Simulation summary

With r²SCAN on r²SCAN+rVV10 geometries, we obtain for a surface Cu atom (bonded to O, and to Cl of the adsorbate; 0.7 Å below the adsorbate-free surface's top heavy atom; Cu-O 1.85 Å, Cu-adsorbate Cl 2.10 Å) beside reacted Si(nPr)Cl3 (split into C3H7Cl2Si (on Cu and O) and Cl (on Cu)) on clean Cu$_{2}$O(111) (coverage 0.81 per nm²) (remark: another termination may be more stable; the surface is metastable, as it has a lower form; includes a rearrangement of the slab; other products may be lower) a Bader charge of Cu (ground state) of 0.50 e and a Bader charge of Cu (with the core hole, counting its charge) of 1.04 e. With r²SCAN on r²SCAN+rVV10 geometries, we obtain for a surface Cu atom (bonded to 9 Cu, and to O of the adsorbate; 0.1 Å above the adsorbate-free surface's top heavy atom) beside intact adsorbed SiMe3(OH) on Cu(111) (clean surface) (coverage 1.14 per nm²) a Bader charge of Cu (ground state) of 0.16 e and a Bader charge of Cu (with the core hole, counting its charge) of 0.66 e. With r2SCAN meta-GGA, we obtain for the hafnium–copper complex (Hf$_{Si}$–Cu$_{i}$) in low quartz (SiO$_{2}$) (charge +1, atom: Cu with 4 O at 2.05 to 2.14 Å, part of the defect) a Bader charge of Cu (ground state) of 0.73 e.